Computed values

Formula; Case; Functional; Remark; Result
InN (P63mc) with Si on 6.25% of the In sites (2.0×10²¹ cm⁻³); periodic array of neutral dopants, at the undoped r2SCAN lattice, no spin-orbit coupling; HSE06 on r2SCAN geometries; not checked against measurements; Fermi level above the conduction band edge (undoped host with as many electrons in jellium) 2.175 eV
α-Ga2O3 (R-3c) with Sn on 6.25% of the Ga sites (2.6×10²¹ cm⁻³); periodic array of neutral dopants, at the undoped r2SCAN lattice, no spin-orbit coupling; HSE06 on r2SCAN geometries; not checked against measurements; Fermi level above the conduction band edge 1.791 eV
GaN (space group P63mc) doped with 2.7×10²¹ cm⁻³ Zr (6.25% of the Ga sublattice); periodic dopants in the neutral charge state, lattice vectors of the r2SCAN-relaxed undoped host, spin-orbit effects omitted; r2SCAN; "not checked against measurements; dopant states pin the Fermi level, so the carrier count is an estimate"; "Fermi level above the conduction band edge (undoped host with as many electrons in rigid bands) 1.557 eV; density of states at the Fermi level (undoped host with as many electrons in rigid bands) 2.6e+21 per eV per cm³"
rutile GeO2 (P42/mnm) with H on 1.04% of the O sites (7.5×10²⁰ cm⁻³); periodic array of neutral dopants, at the undoped r2SCAN lattice, no spin-orbit coupling; r2SCAN; not checked against measurements; "Fermi level above the conduction band edge (undoped host with as many electrons in rigid bands) 0.896 eV; density of states at the Fermi level (undoped host with as many electrons in rigid bands) 1.5e+21 per eV per cm³"
cubic ZnS (F-43m) with Cl/(Cl+S) = 1.56% (4.0×10²⁰ cm⁻³); periodic dopants in the neutral charge state, lattice vectors of the r2SCAN-relaxed undoped host, spin-orbit effects omitted; TASK on r2SCAN geometries; not checked against measurements; "Fermi level above the conduction band edge (undoped host with as many electrons in rigid bands) 0.638 eV; density of states at the Fermi level (undoped host with as many electrons in rigid bands) 1.2e+21 per eV per cm³"
MgZnO2:Si (space group Pmc2₁) with Si substituting 6.25% of Zn, [Si_Zn] = 1.3×10²¹ cm⁻³; neutral dopants arranged periodically in an ordered alloy, fixed undoped r2SCAN cell, without spin-orbit interaction; r2SCAN; not checked against measurements; Fermi level above the conduction band edge (undoped host with as many electrons in jellium) 1.576 eV
MgZnO2:Al (space group Pmc2₁) with Al substituting 12.5% of Zn, [Al_Zn] = 2.6×10²¹ cm⁻³; neutral dopants arranged periodically in an ordered alloy, fixed undoped r2SCAN cell, without spin-orbit interaction; r2SCAN; not checked against measurements; Fermi level above the conduction band edge (undoped host with as many electrons in jellium) 1.576 eV
S-doped GaP (F-43m, 6.25% of P sites substituted, 1.5×10²¹ cm⁻³); periodic dopants in the neutral charge state, lattice vectors of the r2SCAN-relaxed undoped host, spin-orbit effects omitted; TASK on r2SCAN geometries; not checked against measurements; "Fermi level above the conduction band edge (undoped host with as many electrons in rigid bands) 0.314 eV; density of states at the Fermi level (undoped host with as many electrons in rigid bands) 9.7e+21 per eV per cm³"
rutile GeO2:Cl (P42/mnm) with Cl_O on 2.08% of O sites, 1.5×10²¹ cm⁻³; periodic dopants in the neutral charge state, lattice vectors of the r2SCAN-relaxed undoped host, spin-orbit effects omitted; LAK on r2SCAN geometries; not checked against measurements; Fermi level above the conduction band edge (undoped host with as many electrons in jellium) 1.265 eV
C-doped BP (F-43m, 6.25% of B sites substituted, 2.7×10²¹ cm⁻³); periodic dopants in the neutral charge state, lattice vectors of the r2SCAN-relaxed undoped host, spin-orbit effects omitted; r2SCAN; "not checked against measurements; the Fermi level is uncertain"; Fermi level above the conduction band edge 0.452 eV
ZnTe (F-43m) with Br on 3.12% of the Te sites (5.6×10²⁰ cm⁻³); periodic array of neutral dopants, at the undoped r2SCAN+rVV10 lattice, no spin-orbit coupling; r2SCAN; "not checked against measurements; the Fermi level is uncertain; the sampled k-points may miss some valleys"; Fermi level above the conduction band edge 0.717 eV
C2/m β-Ga2O3 with 1.67% P substitution on the Ga sublattice (6.3×10²⁰ dopants/cm³); neutral dopant in a periodic supercell, site coordinated by 4 O, undoped r2SCAN lattice parameters, Cs site symmetry, without SOC; LAK on r2SCAN geometries; not checked against measurements; Fermi level above the conduction band edge 1.183 eV
In2O3 (Ia-3) with Ti on 1.56% of the In sites (4.8×10²⁰ cm⁻³); periodic array of neutral dopants, site beside 6 O, at the undoped r2SCAN lattice, site symmetry 2, no spin-orbit coupling; r2SCAN; "not checked against measurements; another form is close in energy, and other methods may prefer it"; Fermi level above the conduction band edge (undoped host with as many electrons in jellium) 0.846 eV
Zn2SnO4 (P4122) with W on 6.25% of the Zn sites (1.5×10²¹ cm⁻³); periodic array of neutral dopants, site beside 6 O, at the undoped r2SCAN lattice, site symmetry 2, no spin-orbit coupling; r2SCAN; not checked against measurements; "Fermi level above the conduction band edge (undoped host with as many electrons in rigid bands) 1.380 eV; density of states at the Fermi level (undoped host with as many electrons in rigid bands) 2.2e+21 per eV per cm³"
MgZnO2:Si (space group Pmc2₁) with Si substituting 12.5% of Mg, [Si_Mg] = 2.6×10²¹ cm⁻³; neutral dopants arranged periodically in an ordered alloy, fixed undoped r2SCAN cell, without spin-orbit interaction; LAK on r2SCAN geometries; not checked against measurements; "Fermi level above the conduction band edge (undoped host with as many electrons in rigid bands) 2.173 eV; density of states at the Fermi level (undoped host with as many electrons in rigid bands) 5.2e+21 per eV per cm³"
Si-doped BAs (F-43m, 3.12% of B sites substituted, 1.1×10²¹ cm⁻³); periodic dopants in the neutral charge state, lattice vectors of the r2SCAN-relaxed undoped host, spin-orbit effects omitted; LAK on r2SCAN geometries; not checked against measurements; "Fermi level above the conduction band edge (undoped host with as many electrons in rigid bands) 0.292 eV; density of states at the Fermi level (undoped host with as many electrons in rigid bands) 6.6e+21 per eV per cm³"
Zn2SnO4 (P4122) with 12.5% Sb substitution for Sn (1.5×10²¹ cm⁻³); periodic dopants in the neutral charge state, lattice vectors of the r2SCAN-relaxed undoped host, spin-orbit effects omitted; TASK on r2SCAN geometries; not checked against measurements; Fermi level above the conduction band edge (undoped host with as many electrons in jellium) 1.301 eV
MgZnO2:Ce (space group Pmc2₁) with Ce substituting 6.25% of Mg, [Ce_Mg] = 1.3×10²¹ cm⁻³; neutral dopants arranged periodically in an ordered alloy, fixed undoped r2SCAN cell, without spin-orbit interaction; LAK on r2SCAN geometries; not checked against measurements; Fermi level above the conduction band edge (undoped host with as many electrons in jellium) 1.086 eV
S-substituted InSb (F-43m, 6.25% S occupancy on the Sb site, 9.0×10²⁰ cm⁻³); neutral dopants in a periodic supercell, lattice constants fixed at the undoped r2SCAN+rVV10 values, without SOC; TASK on r2SCAN geometries; "not checked against measurements; the Fermi level is uncertain; the sampled k-points may miss some valleys"; Fermi level above the conduction band edge 1.186 eV
BAs (F-43m) with Te on 1.56% of the As sites (5.7×10²⁰ cm⁻³); periodic array of neutral dopants, at the undoped r2SCAN lattice, no spin-orbit coupling; TASK on r2SCAN geometries; not checked against measurements; "Fermi level above the conduction band edge (undoped host with as many electrons in rigid bands) 0.205 eV; density of states at the Fermi level (undoped host with as many electrons in rigid bands) 4.4e+21 per eV per cm³"
wurtzite CdSe (P6₃mc) containing 1.1×10²¹ cm⁻³ of Al on the Cd site (6.25% substitution); neutral dopants in a periodic supercell, lattice constants fixed at the undoped r2SCAN+rVV10 values, without SOC; HSE06 on r2SCAN geometries; not checked against measurements; "Fermi level above the conduction band edge (undoped host with as many electrons in rigid bands) 1.535 eV; density of states at the Fermi level (undoped host with as many electrons in rigid bands) 2e+21 per eV per cm³"
S-substituted GaSb (F-43m, 1.56% S occupancy on the Sb site, 2.7×10²⁰ cm⁻³); neutral dopants in a periodic supercell, lattice constants fixed at the undoped r2SCAN+rVV10 values, without SOC; TASK on r2SCAN geometries; "not checked against measurements; the sampled k-points may miss some valleys"; Fermi level above the conduction band edge (undoped host with as many electrons in jellium) 0.427 eV
Se-substituted InSb (F-43m, 3.12% Se occupancy on the Sb site, 4.5×10²⁰ cm⁻³); neutral dopants in a periodic supercell, lattice constants fixed at the undoped r2SCAN+rVV10 values, without SOC; LAK on r2SCAN geometries; "not checked against measurements; the Fermi level is uncertain; the sampled k-points may miss some valleys"; Fermi level above the conduction band edge 0.959 eV